* Na2LiTaNb2O6 (R3m): r2SCAN shear modulus 93 GPa, Young's modulus 235 GPa
* Mg3GeN (Pm-3m): r2SCAN shear modulus 49 GPa, Young's modulus 125 GPa
* zinc silicon diarsenide (ZnSiAs2) (P-42c, No. 112): r2SCAN+rVV10 shear modulus 48 GPa, Young's modulus 120 GPa
* dimorphite (tetraarsenic trisulfide): r2SCAN+rVV10 shear modulus 6 GPa, Young's modulus 16 GPa